Calculated properties

Formula, Space group, Case, Functional, Remark, Axial ⁹¹Zr hyperfine coupling b (A∥ = a + 2b) [MHz]
monoclinic zirconium dioxide, "P2₁/c, no. 14", "Pb_Zr, charge -1, spin 1/2, about C1 symmetry, nucleus: Zr with 7 O at 2.00 to 2.28 Å, 3.95 Å from the atom with the most spin", DD-PBE0 on HSE06 geometries, this charge is never the stable one; the isotropic part lacks core polarization, -1.08
HfZrO4, Pc, "C on O's site next to La on Zr's site, polar orthorhombic phase, Hf and Zr in alternate (001) planes, charge 0, spin 1/2, on the O site with 1 Hf and 2 Zr at a mean 2.11 Å, about C1 symmetry, nucleus: Zr with 7 O at 2.00 to 2.45 Å and 1 C at 2.18 Å, 2.18 Å from the atom with the most spin", DD-PBE0 on HSE06 geometries, the isotropic part lacks core polarization, -4.21
zircon-type ZrSiO₄, -, "v_Si–P_Si center, charge 0, spin 1/2, about Cs symmetry, nucleus: Zr with 8 O at 2.11 to 2.26 Å, 2.15 Å from the atom with the most spin", PBEsol on HSE06 geometries, the isotropic part lacks core polarization, -0.55
α-aluminum oxide, "R3̄c, no. 167", "Hᵢ–Zr_Al center, charge +1, spin 1/2, about C1 symmetry, nucleus: Zr with 1 H at 1.93 Å and 6 O at 1.99 to 2.14 Å, part of the defect, 1.93 Å from the atom with the most spin", hybrid DFT (HSE06), this charge is never the stable one; the isotropic part lacks core polarization, -20.4
o-hafnia, "Pca2₁, no. 29", "Zr_Hf–N_O center, charge 0, spin 1/2, on the O site with 3 Hf at a mean 2.10 Å, about C1 symmetry, nucleus: Zr with 6 O at 2.04 to 2.24 Å and 1 N at 2.19 Å, part of the defect, 2.19 Å from the atom with the most spin", DD-PBE0 on HSE06 geometries, the electron may be partly the host's own; the isotropic part lacks core polarization, -0.77